Calculated properties

| compound | case | functional | remark | C_Q (e²qQ/h) of ¹⁷O [MHz] | electric field gradient asymmetry parameter |
|---|---|---|---|---|---|
| amorphous gallium zinc oxide with an atomic Ga:Zn ratio of 2:1 | O atom (of a hydroxyl; neighbours Ga at 1.88 Å (which has 5 O), Zn at 2.01 Å (5 O); H at 0.972 Å; 0.97 Å from the defect) at interstitial H (charge -1; as a hydroxyl; nearest metals Ga at 2.4 Å, Zn at 2.5 Å, Zn at 2.7 Å, Ga at 3.2 Å and Ga at 3.2 Å) | HSE06 on r²SCAN geometries | such values missed their lab check; a learned potential made the glass; metals trap two of the electrons; the sign means little, as η is near 1 | -6.15 | 0.93 |